Computed values

| formula | symmetry | method | shear modulus [GPa] | modulus of elasticity in tension [GPa] |
|---|---|---|---|---|
| TbCoO3 | Pnma | r²SCAN+U | 110 | 282 |
| Pr13In4As10 | Immm | r²SCAN+rVV10 | 40 | 101 |